Computed values

compound; symmetry; system; theory; remark; result
BaSrRhO3; C2/m, #12; -; PBEsol; -; energy of formation -2.10 eV per atom
MgRuIrSn (1 1 0); F-43m, #216; 6.7-Å-thick slab; r2SCAN; -; "mean distance to the nearest neighbour 2.661 Å; distance between the film's outermost nuclei 4.670 Å; shortest distance between two atoms 2.582 Å"
Ti3Si5C8; Cm, #8; Al-on-Si substitution (site 5 of 5), 1 in every 10 substituted; r2SCAN; -; substitution energy 1.40 eV
Mg2YAs2; -; (11-20) film, about 11 Å thick (on the ordered crystal's own axes), with Cd for the outermost Mg; TASK; -; work function 3.82 eV
BaSrAgSbO6; I-4, #82; -; r2SCAN; doubtful: the cell and its end members may not have kept one structure; energy of mixing from Ba2AgSbO6 and Sr2AgSbO6 in the I4/m structure 5.252 meV/atom
Na16Ba6N; Im-3m, #229; -; r2SCAN+D4; -; density of states within about 0.4 eV of the Fermi level 0.742 states/eV per atom
RbIn4I5; I4/m, #87; -; PBEsol; -; volume 41.2 Å³ per atom
K2Pd3Te4 (0 0 1); Fmmm, #69; 6.7-Å-thick slab; GW (G₀W₀@r2SCAN); -; calculated band gap 1.92 eV
FeNiSe4 (0 0 1); P2_1/c, #14; 11.5-Å-thick slab; LDA; doubtful: it includes the strain energy of another functional's geometry; surface energy 0.75 J/m²
Y4RuCu3; -; (110) film, ≈7 Å thick, Cu → Mn substitution at the outermost Cu sites; HSE06; -; net moment 0.91 μB per atom
HfZrCuSi4; Cmcm; (001) surface, 5.5 Å film; HISS; -; density of states within about 0.2 eV of the Fermi level 0.392 states/eV per atom
ordered Hf0.6Zr0.4S1.2Te0.8; P1, #1; neutral S vacancy (site 4 of 6), supercell size: 30 atoms, reference: pure elements; r2SCAN; doubtful: it includes the strain energy of another functional's geometry; defect formation energy 3.92 eV